Computed values

Crystal & Symmetry & Case & Theory & Remark & Result \\
\hline
amorphous MoO3 with 4.1 OH per nm² (a model of molybdenum's native oxide) & - & reaction O-H* + MoO2Cl2 → O-MoO2Cl* + HCl at a full inhibitor layer of 3-hexyne (bound by hexyne + H* → C6H11*; 2.7 per nm²), 1.46 nm² cell & r2SCAN+rVV10 & not checked against measurements; from a constrained structure, not a true saddle; one patch of a glass that a learned potential made; the products lie above the transition state & apparent barrier (transition state vs. separated reactants) 0.13 eV; inhibitor-induced shift in transition-state energy (inhibited minus uninhibited surface, each at its best site) 0.10 eV \\
cation-codoped polar orthorhombic HfO$_2$ containing Lu (6.25% of cation sites) and Ta (6.25% of cation sites) & - & zero stress, single Hf$_{28}$Lu$_2$Ta$_2$O$_{64}$ SQS, homogeneous polarization switching via Pbcm, O ions crossing the cation planes & r2SCAN+rVV10 & - & V$_{TS}$ per cation 32.38 Å^3; calculated electronic band gap (at the transition state) 4.2 eV \\
Ag & Fm-3m & In on Ag's site & r²SCAN & - & point-defect relaxation volume from a 216-site supercell calculation 4.4 Å^3; nearest defect atom–Ag distance 2.93 Å; Bader charge of the In defect atom 0.46 e \\
wurtzite Al$_{0.67}$Sc$_{0.33}$N(0001) capacitor with short-circuited Al(111) electrodes & - & 8 cation planes thick, ordered alloy with zigzag chains of the rarer cation, fcc Al strained to fit the film, abrupt single-domain model, with 1/3 O added for each outermost cation at its top interface, at the top electrode & LDA on r2SCAN+rVV10 geometries & the same calculation in r2SCAN+rVV10 missed its lab check; an electrode reconstructed; includes any change in the interface's bonding & change in electron barrier height on polarisation reversal (pointing away from the electrode minus towards it) 0.97 eV \\
*CH$_2$CH → *CH$_2$C + *H over W(110) & - & - & harmonic transition-state theory on rev-vdW-DF2 & this method missed its lab check on barriers & log10(k$_f$/s⁻¹) at 200 °C 6.7; log10(k$_f$/s⁻¹) at 300 °C 7.9; log10(k$_f$/s⁻¹) at 400 °C 8.8; log10 of the reverse rate constant in s⁻¹ at 300 °C, per site at unit coverages 5.3 \\
the reaction CN* → C* + N* on Ni/Si-terminated NiSi(010) (axes b < a < c) & - & - & RPBE//rev-vdW-DF2 & - & forward barrier E$_a$,fwd, referenced to the adsorbed reactant 1.86 eV \\
RhAl & Pm$\bar{3}$m & interstitial O ($\mathrm{O_{i}}$), lowest-energy site, O coordinated by 2 Al, relative to gas-phase O$_2$ & PBEsol on rescaled r2SCAN geometries & not checked against measurements & heat of solution without zero-point correction 0.35 eV; ΔE$_{sol}$ (with r2SCAN ZPE correction) 0.38 eV \\
elementary step Al(N(CH$_3$)$_2$)I* → AlI* + N(CH$_3$)$_2$* over γ-TiAl(110) with Al termination & - & - & r2SCAN+rVV10//rev-vdW-DF2 & this method puts whole depositions too far uphill; the slab's lower magnetic state isn't used & ΔE$_r$ (each adsorbed species calculated separately) 0.48 eV \\
amorphous Al$_2$O$_3$ with 7.2 F atoms/nm² & - & Ga atom (bonded to 3 C, and to O of the surface) of intact adsorbed GaMe3, at a coverage of 0.90/nm² & PBEsol ΔSCF on r2SCAN+rVV10 geometries & its lab check passed, but had no case like this; one small patch, and a learned potential made the glass; the surface is metastable, as it has a lower form; its calibration, in a metal, may not carry over; at best metastable, as a reacted form is lower; a bond of the surface opens & Ga 2p3/2 BE (vs. E$_{vac}$ of the adsorbate-free surface, one-point calibration to experiment) 1123.87 eV \\
cyclo[C(C(CH$_3$)$_2$)CHCHC(CH$_2$)CHCH]_ad + O_ad → cyclo[C(C(CH$_2$)(CH$_3$))CHCHC(CH$_2$)CHCH]_ad + OH_ad on the (0001) surface of Ru & - & - & harmonic transition-state theory on optB88-vdW//rev-vdW-DF2 & the same calculation in rev-vdW-DF2 missed its lab check on barriers; the barrier may be too low, as DFT didn't follow the whole path & log₁₀(k$_1$/s⁻¹), forward step, per site with θ = 1 for each adsorbed reactant, T = 200 °C -0.1; log₁₀(k$_1$/s⁻¹), forward step, per site with θ = 1 for each adsorbed reactant, T = 300 °C 2.2; log₁₀(k$_1$/s⁻¹), forward step, per site with θ = 1 for each adsorbed reactant, T = 400 °C 3.8; log10 of the reverse rate constant in s⁻¹ at 300 °C, per site at unit coverages 4.6 \\
cubic Y2O3 & Ia-3 & Ca on Y's site, on the 8a site with 6 O neighbours at a mean 2.28 Å & HSE06 & a lower state may be missing; a charge may not be stable; the host's gap may be too narrow; not checked against measurements & acceptor level (0/−) above E$_v$ 0.62 eV; acceptor level (0/−) below E$_c$ 5.03 eV \\
gas-phase reaction InH2(OEt) → InH3 + MeCHO & - & - & transition-state theory on r2SCAN-D4//PBE0-D3(BJ) & not checked against measurements; the saddle lies below the separated products & log10 of the HPL rate constant k∞ in s⁻¹ at 200 °C 2.4; log10 of the HPL rate constant k∞ in s⁻¹ at 300 °C 4.2; log10 of the HPL rate constant k∞ in s⁻¹ at 400 °C 5.6 \\
a-InGaZnO (In:Ga:Zn = 2:1:3) & - & In atom (bonded to 5 O; 2.67 Å from the defect) at interstitial H (charge +1; as a hydroxyl; nearest metals Zn at 2.5 Å, In at 2.7 Å, In at 2.7 Å, In at 2.7 Å and Zn at 2.9 Å) & HSE06 on r2SCAN geometries & such values missed their lab check, which had only other elements; a learned potential made the glass; includes a lasting rearrangement of the glass & C_Q(¹¹⁵In) -311 MHz \\
clean (100) surface of TiN & - & N atom (in C6H18HfN3; bonded to 2 C and Hf) of the adsorbed product of the step Hf(NMe2)4 → Hf(NMe2)3* + NMe2*, at a coverage of 0.86/nm² & r2SCAN ΔSCF on r2SCAN+rVV10 geometries & not checked against measurements; the program warned about the relaxation's electronic state; the product may have lower forms & N 1s XPS binding energy shift due to initial-state effects, relative to N attached to 2 C and Hf in TDMAH vapor, with the surface's pre-adsorption work function added 0.69 eV \\
polar o-phase (Pca21) Hf$_{0.5}$Zr$_{0.5}$O$_2$ (010) film with 4 layers of metal ions and vacuum on both sides & - & polar axis along c, alternating Hf and Zr planes, clean surfaces & r2SCAN+rVV10 & not checked against measurements & surface stress component parallel to the 5.06 Å lattice vector (positive = tensile) -2.44 N/m; surface stress in the in-plane direction orthogonal to the 5.06 Å edge of the surface cell (positive values tensile) 0.95 N/m; magnitude of the shear component of the surface stress along the 5.06 Å axis 0.07 N/m \\
MoO2Br2 adsorbed on Mo(110) precovered with 23.2 B per nm² & - & 1.12 nm² cell & r2SCAN+rVV10//rev-vdW-DF2 & the same calculation in rev-vdW-DF2 missed its lab check on clean surfaces; it may split as it lands; it binds differently on the clean surface & change in E$_{ads}$ with respect to the pristine surface (positive = less strongly bound) 5.47 eV \\
Al(C$_2$H$_5$)F adspecies on the Al termination of RuAl(100) & - & - & rev-vdW-DF2 & - & Al–F bond length in the adsorbate 1.84 Å \\
NMe3 adsorbed on bare Cu2O(111) & - & molecular adsorbate, areal density 0.81 nm⁻² & r2SCAN+rVV10 & - & Bader charge on the adsorbate (net, positive for electron loss) 0.13 e; vacuum level shift upon adsorption -0.93 eV \\
isolated neutral Be–Bi atom pair & - & state: lowest found, energy reference: free atoms & scalar-relativistic MP2 & not checked against measurements & interaction energy at a separation of 0.3 Å 2208.7 eV; interaction energy at a separation of 0.35 Å 1516.2 eV; interaction energy at a separation of 0.4 Å 1072.6 eV; interaction energy at a separation of 0.45 Å 782.5 eV; interaction energy at a separation of 0.5 Å 586.5 eV; interaction energy at a separation of 0.6 Å 347.3 eV \\
single Zn impurity atom in glassy SiO$_2$ with 1 OH group to 6 Si & - & midgap Fermi level & HSE06 on r2SCAN geometries & not checked against measurements; the glass is a bond-switching model; no lower charge was tried & most stable charge state 0.00 e \\
one added water molecule (whole or as two hydroxyls) in amorphous In-Zn oxide (In:Zn = 1:3) & - & at a site beside a void where it rests at charge 0 as two hydroxyls, with O bonded to Zn at 2.00 Å, Zn at 2.20 Å, In at 2.30 Å, and O bonded to Zn at 2.04 Å, Zn at 2.15 Å, Zn at 2.19 Å & HSE06 & a learned potential made the glass; not checked against measurements, and a related check on crystals missed; one site in one model; includes a lasting rearrangement of the glass & energy of two hydroxyls relative to the intact molecule -0.09 eV \\
isolated neutral Ge–Ru atom pair & - & lowest-energy state found, zero impact parameter, as a function of c.m. collision energy & scalar-relativistic PBE0 & not checked against measurements & distance of closest approach r$_0$ at E = 1 eV 1.731 Å; distance of closest approach r$_0$ at E = 3 eV 1.668 Å; distance of closest approach r$_0$ at E = 10 eV 1.529 Å; distance of closest approach r$_0$ at E = 30 eV 1.338 Å; distance of closest approach r$_0$ at E = 100 eV 1.092 Å; distance of closest approach r$_0$ at E = 300 eV 0.853 Å \\
Ni(CO)⁻ + C$_2$H$_4$ dissociation channel of gas-phase Ni(C$_2$H$_4$)(CO)⁻ & - & - & ωB97M-V//ωB97X-D3(BJ) & not checked against measurements; the double hybrid and the other functionals disagree & 0 K dissociation energy 1.56 eV \\
*CH$_3$CHC(O)CHCHCHCH → *CH$_3$CHC(O)CHCHCHC + *H over Ir(111) & - & - & RPBE//rev-vdW-DF2 & not checked against measurements & ΔE$_r$ (each adsorbed species calculated separately) 0.01 eV \\